At the PBE level, a neutral W-site vacancy (V(W)) (site 2 of 2) in tantalum tungsten molybdenum selenide TaW2MoSe8 in Pmm2, no. 25 (24-atom cell) shows a density of states N(E) averaged over approximately EF ± 0.4 eV of 0.581 states/eV per atom.